Computed values

formula; space group; method; remark; result
Ag2 Cl3 K1; Immm, No. 71; GGA-PBE; doubtful; hole eff. mass (directional harmonic avg.) 0.898 m_e
Cd1 Cl6 Cs2 Pb1; Fm-3m, No. 225; PET-MAD-S 1.6 (machine-learned potential); -; "isotropic aggregate V_P 3.309 km s⁻¹; transverse elastic wave velocity in the polycrystal 1.703 km s⁻¹; Debye temperature from elastic constants 177.8 K"